Li7Ru6O18 (C2/m)
functional: HSE06 hybrid DFT
theoretical minimum direct energy gap: 1.81 eV

NaCa3Mn8O16 (Pm)
functional: r2SCAN+U
mass per unit volume: 4.66 g cm⁻³
ΔE vs. competing phases: 50 meV atom⁻¹
DOS(E_F): 0.11 per eV per atom

Al8O7Cl8 (P21/m)
functional: r2SCAN+rVV10
bulk modulus: 50 GPa

K3LaO6 (P213)
functional: HSEsol
theoretical electronic band gap: 5.27 eV

(210) Ti16CuBiPb6O40 surface (P1)
functional: r2SCAN meta-GGA
surface energy per unit area: 0.48 J/m^2

Na3AuAl4Si8O24 (P2)
functional: HSE06 hybrid DFT
theoretical band gap with SOC: 4.07 eV

GaGeO6As (C2)
functional: r2SCAN+rVV10
splitting between the lowest and next conduction bands at the conduction band minimum: 1.96 eV
minimum splitting between the top two valence bands near the VBM: 0.04 eV
m_h* along the lightest direction: 7.02 m_e
effective hole mass m_h* along the direction of largest mass: 43.21 m_e
magnitude of the exchange splitting of the valence band edge: 0.00 eV
energy separation to the next band at the valence band maximum: 0.18 eV

wurtzite indium mononitride (P63mc)
functional: r2SCAN meta-GGA
magnetic moment: 0.00 μB/atom

RhCaO3 (C2/m)
functional: r2SCAN meta-GGA
cell volume per atom: 13.7 Å³ per atom

Al4FeLiO8 (F-43m)
functional: r2SCAN+U
mass per unit volume: 3.85 g cm⁻³
ΔE vs. competing phases: 36 meV atom⁻¹

lanthanum orthoborate (C2/c)
functional: r2SCAN meta-GGA
bulk modulus: 148 GPa

AuPdCa2 (P4/mmm)
functional: r2SCAN meta-GGA
theoretical electronic band gap: 0.00 eV

Nb4CN4 (I4/m)
functional: r2SCAN meta-GGA
G: 152 GPa
E-modulus: 382 GPa

TaZrC2 (I41/amd)
functional: r2SCAN meta-GGA
remark: 100% if the elements aren't told apart
surface area fraction of the dominant form on the equilibrium crystal shape: 68 %

Zn2Mo6Ta6Mg4C9 (C2/m)
functional: r2SCAN-L
cell volume per atom: 13.6 Å³ per atom

(211) Ti4Mg3PbO12 surface (Im-3)
functional: r2SCAN meta-GGA
remark: perhaps lowered by a distortion
surface energy per unit area: 1.19 J/m^2

Zn5Be16Pd3H (R3m), spin polarisation off
functional: r2SCAN meta-GGA
formation energy per atom: -0.17 eV/atom

Pt4PdSiSb (P4/mmm)
functional: r2SCAN meta-GGA
G: 53 GPa
E-modulus: 147 GPa

(100) La2Ba2GeSe3 surface (Pmma)
functional: r2SCAN+rVV10
WF: 2.88 eV

Nb4CrSb4 (I4/m)
functional: r2SCAN meta-GGA
magnetic moment: 0.00 μB/atom

Li12Ge2S5 (R-3m)
functional: r2SCANh
theoretical minimum direct energy gap: 1.79 eV
theoretical band gap with SOC: 1.21 eV
mass per unit volume: 2.13 g cm⁻³
ΔE vs. competing phases: 10 meV atom⁻¹

(11-20) Zn4MgS5 surface (P3m1)
functional: r2SCAN meta-GGA
ionisation energy: 6.35 eV

InPd (C2/m)
functional: r2SCAN meta-GGA
G: 44 GPa
E-modulus: 117 GPa

(010) SnZn2GeN4 surface (Pmn21)
functional: the study of adsorption in HSE06+D4 (starting from r2SCAN+rVV10's structures)
HSE06+D4 adsorption energy of oxygen: 2.61 eV
HSE06+D4 adsorption energy of sulfur: 0.10 eV
difference in adsorption energies ΔE_ads(O) − ΔE_ads(S) from D4-corrected HSE06: 2.51 eV